Simulation summary

Calculations on a V_{Al}^{×} center (site 2 of 2) in Al2GaInP4 in R3m (periodic cell with 32 atoms) with DFT-PBEsol yield a maximum site-projected spin moment of 0.192 Bohr magnetons.
With HISS+SOC, we obtain for CaBaAs2 (11-20) in P-6m2 (14.2-Å-thick slab) (remark: doubtful: it includes the strain energy of another functional's geometry) a surface energy γ of 0.8 J m⁻².
With MS2, we obtain for Nb2Sn3S6Se4 in Cm (remark: doubtful: the gap is so narrow that the bands may be crossed or inverted) a theoretical bandgap of 0.1 eV.
Calculations on UCs2Br6 in Fm-3m with DFT-PBEsol yield a maximum site-projected spin moment of 1.929 Bohr magnetons.
Calculations on a Pt_{Ir} center in ZnIrMg6 in I4/mmm (11.1% Pt doping) with HSE12s yield a D(E) averaged from about 0.4 eV below to about 0.4 eV above E_F of 0.265 states/eV per atom.
Calculations on VCl3 in P-31m with DFT-r2SCAN yield a total magnetic moment per atom of 0.5 μB per atom.
With DFT-PBEsol, we obtain for Au substituting for Cu in ZrCuSi2 in P4/nmm (1 in 8) an a of 3.690 Å, a c lattice constant of 9.025 Å, a ⟨d⟩ from the doped site to its 8 NNs of 2.578 Å and a per-atom volume change ΔV/V_0 of 1.353 %.
Calculations on the (010) surface of YAlO3 in Pmc21 (11.3 Å film) with DFT-HSE06 yield a mean NN distance of 1.907 Å, a slab thickness d between the centres of the outermost atoms of 9.916 Å and a smallest interatomic separation of 1.780 Å.
Calculations on a P_{Se} center (3-fold site) in CuPt4Se8 in R-3m (1 out of 16) with vdW-DF3-opt1 (remark: doubtful: it includes the strain energy of another functional's geometry) yield a ΔE_sub of 0.6 eV.
With r2SCAN+SOC, we obtain for the (11-20) surface of BaSrMgPd in R3m (9.1 Å film) a work function of 2.7 eV.
Calculations on an Al_{Ga} center in GaAgPdPt in P4mm (1 out of 8) with HSEsol yield a D(E) averaged from about 0.4 eV below to about 0.4 eV above E_F of 0.199 states/eV per atom.
With r2SCAN+SOC, we obtain for Ga4HgSb4Te in R3m (remark: doubtful: it includes the strain energy of another functional's geometry) a formation energy per atom of -0.2 eV atom⁻¹.
With DFT-r2SCAN, we obtain for the (100) surface of Ti6RhNi5 in C2/m (12.7 Å film) (remark: doubtful: it includes the strain energy of another functional's geometry) a surface energy γ of 2.0 J m⁻².
With DFT-PBEsol, we obtain for Cr2FeS4 (010) in C2/m (7.8-Å-thick slab) (remark: doubtful) a work function of 5.1 eV.
With DFT-PBEsol, we obtain for orthorhombic CaZrO3 in Pnma a theoretical bandgap of 4.0 eV.
With LAK, we obtain for a Br_{S} center (site 8 of 10) in Ti2ZrHf2S10 in P3m1 (1 out of 30) (remark: doubtful: the moment doesn't fit the electron count, so bands are partly filled on this k-mesh) a net magnetic moment of the simulation cell (spin only) of 0.600 Bohr magnetons and a maximum site-projected spin moment of 0.083 Bohr magnetons.
With DFT-HSE06, we obtain for GaLaSrO4 (100) in I4mm (9.6-Å-thick slab) a theoretical bandgap of 3.9 eV.
With r2SCAN+D3(BJ), we obtain for a Br_{Se} center (site 4 of 4) in Ga2InTeSe2 in P1 (1 out of 12) an a of 3.980 Å, a cell length b of 8.664 Å, a c lattice constant of 10.48 Å, a ⟨d⟩ from the doped site to its 3 NNs of 2.761 Å and a per-atom volume change ΔV/V_0 of 0.979 %.
With TASK, we obtain for ZnRuZr2 (110) in P4/mmm (4.6-Å-thick slab) a D(E) averaged from about 0.2 eV below to about 0.2 eV above E_F of 0.926 states/eV per atom.
With PET-MAD-S 1.6 (machine-learned potential), we obtain for an Al_{B} center in Ag2BaBSe4 in I-42m (1 out of 4) a ΔE_sub of -2.0 eV.
With DFT-r2SCAN, we obtain for a neutral Sb vacancy (site 3 of 8) in In3GaAl4Sb8 in Pm (32-atom cell) a mean outward relaxation of the nearest neighbours around the defect of -0.276 Å and a maximum displacement of a host atom from its unrelaxed position of 0.795 Å.
With r2SCAN+rVV10, we obtain for CdSbO2Cl (110) in P21/m (13.2-Å-thick slab) an electron affinity of 3.5 eV.
Calculations on TiV2Ir in Ama2 with r2SCAN+SOC yield a D(E) averaged from about 0.2 eV below to about 0.2 eV above E_F of 0.727 states/eV per atom.
With r2SCAN+SOC, we obtain for MgLaRhSi2 in I-4m2 a D(E) averaged from about 0.4 eV below to about 0.4 eV above E_F of 0.462 states/eV per atom.